{"compound": "(101)-oriented alpha-cristobalite SiO₂ with 4.9 Q3 Si-OH surface sites per nm²", "system": "band of the skeletal bend at CH bonded to two C and Ru (mixed with the antisymmetric Ru-C stretch of CH bonded to two C and Ru; the lower in wavenumber of 2 such; 2 modes per cell) at the reacting site after the step O-H* + RuCp2 → O-Ru(C5H5)* + CpH, cell covering 1.6 square nanometres", "method": "GGA-PBEsol", "remark": "not checked against measurements; the product may have lower forms; rough, from few k-points", "IR intensity per cell summed over both in-plane directions [km/mol]": 1.1}
{"compound": "a free-standing (101) film of 6 cation layers cut from tetragonal (P42/nmc) HfO2", "system": "indexed on a 3.6 × 3.6 × 5.2 Å cell, bare, doped with 2 Y for Hf and 1 O vacancy per 45 Å² cell, dopants in the outermost cation layer", "method": "LDA on r²SCAN+rVV10 geometries", "remark": "not checked against measurements; the doped film is only metastable", "energy to dissolve bixbyite Y₂O₃ in the host and precipitate monoclinic HfO₂ [eV per Y]": -0.840, "change in E_vac(dopant side) − E_vac(far side) due to doping [eV]": -0.16}
{"compound": "Ru", "space_group": "P63/mmc", "system": "randomly placed interstitial B atoms, 6.2 per 100 lattice sites", "method": "GGA-PBEsol", "D_calc [g/cc]": 12.3, "volume dilatation referred to a perfect lattice of as many sites (uncertain by no less than 0.5 percentage points) [%]": 4.0}
{"compound": "Ge-I", "system": "interstitial silicon (Siᵢ)", "method": "HSE", "remark": "an unsure finite-size correction; a charge may not be stable; a lower state may be missing; spin-orbit coupling matters here, and is left out; this method missed its lab check", "trap level E_t − E_v (+2/0) [eV]": 0.28, "trap depth E_c − E_t (+2/0) [eV]": 0.48}
{"compound": "CuAl2", "space_group": "I4/mcm", "system": "(310) surface, outer planes as cut: Cu2/Al/Al/Al at depths of 0.0/0.3/0.4/1.6 Å, axes: 6.0 × 6.0 × 4.9 Å", "method": "rev-vdW-DF2", "remark": "not checked against measurements", "surface formation energy (at mid-range chemical potentials) [J/m^2]": 1.61, "surface formation energy (Al-poor limit) [J/m^2]": 1.59, "surface formation energy (Al-rich limit) [J/m^2]": 1.63}
{"compound": "C", "space_group": "No. 227", "system": "uniaxial deformation normal to the (110) planes, Poisson effect suppressed", "method": "HSE06 on r²SCAN geometries", "remark": "past the first instability in r2SCAN; on a coarse k-mesh that may miss the band edges", "bandgap at the r2SCAN peak stress [eV]": 0.66}
{"compound": "isolated neutral Zr–Re diatomic system", "system": "lowest-energy electronic solution found, interaction potential in units of the bare nucleus–nucleus Coulomb energy", "method": "scalar-relativistic r²SCAN", "remark": "not checked against measurements; r2SCAN's free Zr atom has a configuration that isn't the lowest in CCSD(T); lacks spin-orbit coupling, which matters here", "screening function at an interatomic distance of 1.1 Å": 0.00334, "screening function at an interatomic distance of 1.2 Å": 0.00217, "screening function at an interatomic distance of 1.3 Å": 0.00136, "screening function at an interatomic distance of 1.4 Å": 0.000805, "screening function at an interatomic distance of 1.5 Å": 0.000427, "screening function at an interatomic distance of 1.6 Å": 0.000179}
{"compound": "three-Ga-backed N dangling-bond trap near Si₃N₄ on polar-face Al₀.₂₅Ga₀.₇₅N", "system": "0.9 Å into the Al0.25Ga0.75N from interface 2, the N face, (000-1), of Al0.25Ga0.75N against Si3N4, total charge 0, reaction: N• + H2 → N-H + H", "method": "r²SCAN", "remark": "one path at one site in one model; the released atom ends up bonded, not free; the start is hardly a minimum; not checked against measurements", "forward energy barrier [eV]": 0.01, "energy of reaction (final minus initial state) [eV]": -1.05}
{"compound": "aqueous cleavage of the B-O bond of B(OH)2-OSi(OH)3 (a cluster model of borosilicate glass) by HO2⁻ (keeping its O-O bond)", "system": "associative attack at 1 molar etchant, with 3 more water molecules included explicitly", "method": "LC-ωPBE-D3(BJ)/SMD//B3LYP-D4", "remark": "this method missed its lab check", "maximum Gibbs energy rise from the reactants or any minimum to a later transition state at 25 °C [kJ/mol]": 52.4, "lg(k/s⁻¹) per bond from Eyring theory at 25 °C and c(etchant) = 1 mol/L": 3.6}
{"compound": "Si₃Ge (P-4m2) with 12.5% P occupancy of the Ge sites (dopant density 1.5×10²¹ cm⁻³)", "system": "atomically ordered alloy, neutral dopants on a regular lattice, r2SCAN cell of the dopant-free crystal, SOC off", "method": "r²SCAN", "remark": "the same calculation in HSE06 missed its lab check", "optical mass m_opt of the unperturbed host bands filled to the same electron concentration [m_e]": 0.461, "unscreened plasma energy of the undoped host in the rigid-band approximation at the same electron concentration [eV]": 2.12}
{"compound": "the reaction CH3CCHCCH2* → CH3CCHCCH* + H* on Al/Ir-terminated IrAl(110)", "method": "rev-vdW-DF2", "remark": "not checked against measurements", "reaction energy at infinite separation of the adsorbed species [eV]": -0.34}
{"compound": "isolated neutral Li–Pb diatomic system", "system": "lowest-energy electronic solution found, interaction potential in units of the bare nucleus–nucleus Coulomb energy", "method": "scalar-relativistic r²SCAN", "remark": "not checked against measurements; lacks spin-orbit coupling, which matters here", "screening function at an interatomic distance of 0.7 Å": 0.0311, "screening function at an interatomic distance of 0.8 Å": 0.0226, "screening function at an interatomic distance of 0.9 Å": 0.0163, "screening function at an interatomic distance of 1 Å": 0.0119, "screening function at an interatomic distance of 1.1 Å": 0.00872, "screening function at an interatomic distance of 1.2 Å": 0.00646}
{"compound": "the aqueous reaction HF + Ge(OH)2(SiH3)2 → GeF(OH)2(SiH3) + SiH4", "system": "undissociated molecules at 1 mol/L in pure water, no explicit solvent", "method": "DLPNO-CCSD(T)/CBS//B3LYP-D4 plus ωB97M-V/SMD solvation", "remark": "checked against only a few measurements; the continuum hydrates HF too weakly", "free-energy change ΔG from reactants to products at 25 °C [kJ/mol]": -65.0}
{"compound": "amorphous InGaZnO4 of low density (4.75 g/cm³)", "system": "O atom (bonded to 1 Ga and 2 Zn; 3.00 Å from the defect) at interstitial H (charge -1; as H on metal; nearest metals Ga at 1.6 Å, In at 2.3 Å, Zn at 2.7 Å, Ga at 3.0 Å and Ga at 3.0 Å)", "method": "r²SCAN", "remark": "not checked against measurements; a learned potential made the glass; usually not the lowest form at this charge; includes a lasting rearrangement of the glass; without the cell's charged background, about 0.2 eV higher per unit of positive charge; with the core hole its sign may differ", "ΔE_B(O 1s, initial state) with respect to the pristine-film O average [eV]": -0.49, "O 1s binding energy shift in the initial-state approximation, relative to the same atom without the defect [eV]": -0.30}
{"compound": "orthorhombic Pca2_1 Hf₀.₅Zr₀.₅O₂:Sc (6.25% of cation sites) with compensating vacancies on 1.56% and additional uncompensated vacancies on 3.12% of the O sites", "system": "zero pressure, single Hf₁₅Zr₁₅Sc₂O₆₁ SQS realization, uniform (no nucleation or domain walls) switching through the tetragonal phase", "method": "DFT-LDA", "remark": "the same calculation in r2SCAN+rVV10 missed its lab check; real films switch at far lower fields", "intrinsic switching field from the maximum slope of the energy path, forward [MV/cm]": 9.9, "intrinsic switching field from the maximum slope of the energy path, backward [MV/cm]": 9.8}
{"compound": "amorphous 1:2:1 indium-gallium-zinc oxide", "system": "O atom (bonded to 2 In, 1 Ga and 1 Zn; 3.75 Å from the defect) at interstitial H (charge -1; as a hydroxyl; nearest metals Zn at 2.5 Å, Zn at 2.5 Å, Zn at 2.5 Å, Ga at 3.2 Å and Ga at 3.2 Å)", "method": "r²SCAN", "remark": "such values missed their lab check; a learned potential made the glass; metals trap two of the electrons, and in HSE06 such forms are almost never as stable as charge +1; includes a lasting rearrangement of the glass", "¹⁷O quadrupolar coupling constant C_Q [MHz]": 2.24, "asymmetry η_Q of the quadrupole coupling tensor": 0.53}
{"compound": "bare Ru(0001) surface relative to amorphous SiO₂ with 4.1 OH nm⁻²", "system": "initial uptake of (2,4-dimethylpentadienyl)(ethylcyclopentadienyl)ruthenium after the inhibitor butylphosphonic acid (100 Pa; a full layer wherever it stays), under 10 Pa of precursor", "method": "transition-state theory on rev-vdW-DF2//r²SCAN+rVV10 (no better than guessing on published processes)", "remark": "this method missed its lab check on sticking probabilities; first steps on ideal surfaces, not a film's selectivity; one patch of a glass that a learned potential made; the limits are for a further step that takes 1 s or no time; the slab has a lower form; this approach missed its lab check on selectivity; uptake on Ru(0001) may be too low; uptake on SiO2 is rough", "minimum log10 ratio of the uptake rate on Ru(0001) to that on SiO₂ at 250 °C": -54.1, "upper limit of the common logarithm of the uptake rate on Ru(0001) divided by that on SiO₂, 250 °C": -53.0}
{"compound": "BH₂ on Br/Mo(110) at an Br precoverage of 6.2 atoms/nm²", "system": "1.12 nm² of surface per periodic cell", "method": "r²SCAN+rVV10//rev-vdW-DF2", "remark": "the same calculation in rev-vdW-DF2 missed its lab check on clean surfaces", "formation energy relative to BH₃(g) and H₂(g) [eV]": -2.09, "adsorption energy penalty vs. the clean surface (positive = weaker binding) [eV]": 0.57}
{"compound": "dissociation step *Ti(NH)Br₂ → *TiBr₂ + *NH on the (100) facet of TiN terminated by both N and Ti", "method": "optB88-vdW//rev-vdW-DF2", "remark": "this method puts whole depositions too far uphill", "reaction energy at infinite separation of the adsorbed species [eV]": 1.91}
{"compound": "Si₂Cl₆ on fluorinated monoclinic HfO₂(1̄11) with 18.3 F/nm²", "system": "associative (non-dissociative) adsorption at 0.76 nm⁻²", "method": "r²SCAN+rVV10", "remark": "the surface is metastable, as it has a lower form", "surface distortion energy [eV]": 0.01, "deformation energy of the adsorbate [eV]": 0.09, "E_int between the deformed adsorbate and surface [eV]": -0.66, "nonlocal dispersion contribution to the adsorption energy [eV]": -0.46}
{"compound": "Al₃Ir", "space_group": "No. 194", "system": "geometry optimized at the r²SCAN level", "method": "LAK + Boltzmann transport with a constant mean free path", "remark": "the same calculation in r2SCAN missed its lab check", "effective carrier density derived from the magnitude of the averaged Hall coefficient at 295 K [×10²² cm⁻³]": 3.24, "μ_H/λ at 295 K (mean free path λ in nm) [cm2/V·s]": 0.697}
{"compound": "HfZrO₄", "space_group": "No. 7", "system": "platinum replacing hafnium (PtHf), total spin moment of 1 μB in the -3 charge state and 0 μB in the -4 charge state", "method": "HISS", "remark": "it has rearranged away from the named sites; one charge is never the lowest (negative U); one vibration describes it poorly; such barriers missed their lab check, and real ones can be far lower", "classical barrier for electron capture at charge state -3 (configuration-coordinate diagram) [eV]": 0.09, "non-radiative electron-capture barrier by Marcus theory, starting from charge state -3 [eV]": 0.01}
{"compound": "fourth transition state in the aqueous cleavage of the Si-N bond of Si(NH2)2F-NHSiH3 (a cluster model of silicon nitride) by HF", "system": "6 further explicit waters, etchant at 1 mol/L, associative path; at this point: 2 H transfers", "method": "ωB97M-V/SMD//B3LYP-D4", "Si(central)–N(leaving) Wiberg index": 0.67, "IAO-derived charge of the silicon center [e]": 1.84, "intrinsic atomic orbital (IAO) charge of the departing nitrogen [e]": -1.20}
{"compound": "hydroxylated α-Al₂O₃ (0001) facet with bridge-bonded OH at a surface concentration of 15.3/nm²", "system": "In atom (bonded to 3 C, and to O of the surface) of intact adsorbed InMe3, surface concentration Γ = 0.73 nm⁻²", "method": "HSE06 ΔSCF on r²SCAN+rVV10 geometries", "remark": "not checked against measurements", "In 3d5/2 CLS w.r.t. In bound to 3 C in gaseous Me3In [eV]": -2.04}